{"formula": "triclinic YSc2In2N5", "sg": "P-1", "xc": "WC", "average electron effective mass [mₑ]": 0.45}
{"formula": "orthorhombic zirconium disulfide", "sg": "Pca21", "xc": "PBE", "average electron effective mass [mₑ]": 0.82}
{"formula": "rhombohedral MgCdSnGeO6", "sg": "R3", "case": "biaxially strained by -3% in the (0001) plane", "xc": "GLLB-SC", "average electron effective mass [mₑ]": 0.30}
{"formula": "Ga4PAsSb2", "sg": "I-4", "xc": "PBEsol+D3(BJ)", "average electron effective mass [mₑ]": 0.05}
{"formula": "tetragonal lithium zinc phosphate", "sg": "I-4", "case": "under uniaxial strain of +1% in the [001] direction", "xc": "PBE", "average electron effective mass [mₑ]": 0.54}
{"formula": "PbSrHf2O6", "sg": "P4/mmm", "xc": "PBE", "remark": "doubtful", "average electron effective mass [mₑ]": 0.83}
{"formula": "monoclinic WMo3S5Se3", "sg": "Cm", "case": "biaxially strained by +2.4% in the (100) plane", "xc": "r2SCAN+D3(BJ)-ATM", "average electron effective mass [mₑ]": 0.55}
{"formula": "monoclinic InLi7O4", "sg": "C2/m", "xc": "PBE", "average electron effective mass [mₑ]": 0.65}
{"formula": "tetragonal KSbHf2O6", "sg": "I-42m", "xc": "PBEsol", "average electron effective mass [mₑ]": 0.46}
{"formula": "tetragonal Ba2ZrPbO6", "sg": "P4/mmm", "case": "biaxially strained by -0.5% in the (110) plane", "xc": "vdW-DF-C09", "average electron effective mass [mₑ]": 0.28}
{"formula": "cubic Cs2TlBiBr6", "sg": "Fm-3m", "xc": "PBE", "average electron effective mass [mₑ]": 0.25}
{"formula": "rutile tin dioxide", "case": "under uniaxial strain of +3% in the [001] direction", "xc": "PBE", "average electron effective mass [mₑ]": 0.14, "observed": "unstrained SnO2 (P42/mnm): electron mass 0.3 m_e (density-of-states)"}
{"formula": "Cs6ZnSnSe6", "sg": "Cm", "xc": "PBE", "average electron effective mass [mₑ]": 0.42}
{"formula": "orthorhombic Al2SiO5", "sg": "Pnnm", "case": "biaxially strained by -2.25% in the (001) plane", "xc": "PBE", "average electron effective mass [mₑ]": 0.44}
{"formula": "tetragonal calcium metatantalate", "sg": "P42/mnm", "xc": "PW91+U", "average electron effective mass [mₑ]": 2.32}
{"formula": "rhombohedral sodium niobate", "sg": "R3c", "xc": "LDA", "average electron effective mass [mₑ]": 0.69}
{"formula": "tetragonal MgCd2ZnS4", "sg": "I-4", "xc": "PBE", "average electron effective mass [mₑ]": 0.18}
{"formula": "orthorhombic MgCdH3F", "sg": "Amm2", "xc": "PBEsol", "average electron effective mass [mₑ]": 0.39}
{"formula": "cubic Ag3YBr6", "sg": "Fm-3m", "xc": "PBE", "remark": "doubtful: the gap is so narrow that the bands may be inverted", "average electron effective mass [mₑ]": 0.32}
{"formula": "orthorhombic PZT 50/50", "sg": "Pmm2", "case": "+1.12% shear deformation between [100] and [001]", "xc": "PBE", "remark": "doubtful", "average electron effective mass [mₑ]": 1.24}
{"formula": "zinc-blende indium phosphide", "case": "biaxially strained by +2.4% in the (001) plane", "xc": "PBE", "average electron effective mass [mₑ]": 0.04, "observed": "unstrained InP (F-43m): electron mass 0.079 m_e (interband magnetooptic transitions)"}
{"formula": "GeSiC2", "sg": "P-6m2", "xc": "PBE+D3(BJ)", "average electron effective mass [mₑ]": 0.40}
{"formula": "trigonal Hf2TiS6", "sg": "P-3m1", "case": "biaxially strained by -0.8% in the (0001) plane", "xc": "PBE+D3(BJ)", "remark": "doubtful: the gap is so narrow that the bands may be inverted", "average electron effective mass [mₑ]": 0.70}
{"formula": "monoclinic InGaAlN3", "sg": "Cm", "xc": "PBE+D3", "average electron effective mass [mₑ]": 0.16}